Computed values

formula, system, theory, remark, quadrupole coupling C_Q of ¹⁷O [MHz], field-gradient asymmetry η
amorphous In-Ga-Zn oxide (In:Ga:Zn = 1:2:1), "O atom (bonded to 1 In and 2 Ga; 2.71 Å from the defect) at interstitial H (charge +1; as a hydroxyl; nearest metals Ga at 2.3 Å, Ga at 2.6 Å, In at 2.7 Å, Ga at 2.8 Å and In at 3.0 Å)", r2SCAN, such values missed their lab check; a learned potential made the glass, 5.11, 0.43